Task: estimate the r²SCAN result for Sn2GeSi [#122].
Answer: static relative permittivity 18.2

Task: estimate the r²SCAN and r²SCAN+rVV10 result for CaSb2O4 [C2/m].
Answer: static relative permittivity 13.8

Task: estimate the r²SCAN result for silver bismuth sulphide (AgBiS2) [#166].
Answer: static relative permittivity 88.2

Task: estimate the r²SCAN and r²SCAN+rVV10 result for CaSeO4·2H2O [#15].
Answer: static relative permittivity 6.2